Simulation summary

Compound, Space group, Functional, m_L(Ti) with spins along the c direction [μB], Local orbital moment on Ti for spin quantisation along the a axis [μB]
Mg₇Ti, No. 225, r²SCAN + spin-orbit coupling, -0.023, -0.023